Rb2MgHgF6 in Fm-3m
functional: PBEsol
remark: without LO-TO splitting
top zone-centre optical mode: 486 cm^-1

La4GeAsTe2 in P2/m
functional: HSE06
remark: without LO-TO splitting
top zone-centre optical mode: 168 cm^-1

Y4CPb2 in I4/mmm
functional: SevenNet-l3i5 (machine-learned potential)
remark: without LO-TO splitting
top zone-centre optical mode: 417 cm^-1

In4Ga2AlP7 in R3m
functional: PET-MAD-S 1.6 (machine-learned potential)
remark: without LO-TO splitting
top zone-centre optical mode: 443 cm^-1

Ti2FePt9 in P4/mmm
functional: PBEsol
remark: not the ground state; without LO-TO splitting
top zone-centre optical mode: 254 cm^-1

CsRb2Au3Sb2 in R-3m
functional: PET-OMat-S (machine-learned potential)
remark: without LO-TO splitting
top zone-centre optical mode: 179 cm^-1

C17H10FN3O2 in P-1
functional: PET-OMat-S+D3(BJ) (machine-learned potential)
remark: doubtful: the cell isn't fully relaxed; without LO-TO splitting
top zone-centre optical mode: 3238 cm^-1

ScMnGe in P4/nmm
functional: PBEsol
remark: without LO-TO splitting
top zone-centre optical mode: 288 cm^-1

SbRuO3 in Pm-3m
functional: BEEF-vdW
remark: without LO-TO splitting
top zone-centre optical mode: 503 cm^-1

Ag4Al5 in P-1
functional: PBEsol
remark: without LO-TO splitting
top zone-centre optical mode: 311 cm^-1

Sc6MoO12 in R-3
functional: PET-OMAD-S (machine-learned potential)
remark: without LO-TO splitting
top zone-centre optical mode: 798 cm^-1

C2F6Hg2O6S2 in P-1, 1.5 GPa
functional: r²SCAN+D3(BJ)
remark: without LO-TO splitting
top zone-centre optical mode: 1267 cm^-1

VPtGa in P63/mmc
functional: PBEsol
remark: not the ground state; doubtful; without LO-TO splitting
top zone-centre optical mode: 242 cm^-1

CdZr2Mo in P4/mmm
functional: PET-OMat-S (machine-learned potential)
remark: without LO-TO splitting
top zone-centre optical mode: 202 cm^-1

La6LuSe8 in Fm-3m
functional: r²SCAN
remark: without LO-TO splitting
top zone-centre optical mode: 184 cm^-1

BaCaAsBr in R-3m
functional: SevenNet-0 (machine-learned potential)
remark: without LO-TO splitting
top zone-centre optical mode: 177 cm^-1

SrAg2SeTe in P3m1
functional: rev-vdW-DF2
remark: without LO-TO splitting
top zone-centre optical mode: 147 cm^-1

ScGaN2 in R-3m
functional: r²SCAN
remark: without LO-TO splitting
top zone-centre optical mode: 657 cm^-1

C5H8N4O4 in Cc, at 6 GPa
functional: r²SCAN+D3(BJ)
remark: without LO-TO splitting
top zone-centre optical mode: 3558 cm^-1

In2PAs in P-4m2
functional: r²SCAN
remark: without LO-TO splitting
top zone-centre optical mode: 318 cm^-1

Pb3ZnSeTe3 in P3m1
functional: LDA
remark: without LO-TO splitting
top zone-centre optical mode: 189 cm^-1

RuRh3Al4 in P4/mmm
functional: LDA
remark: without LO-TO splitting
top zone-centre optical mode: 423 cm^-1

Zr3Ir2RhGa3 in P-62m
functional: PET-MAD-S 1.6 (machine-learned potential)
remark: doubtful: it relaxed to a cell whose proportions differ from the given one's by over 8%; without LO-TO splitting
top zone-centre optical mode: 252 cm^-1

TiFePd2 in I4/mmm
functional: EAM (force field)
remark: without LO-TO splitting
top zone-centre optical mode: 279 cm^-1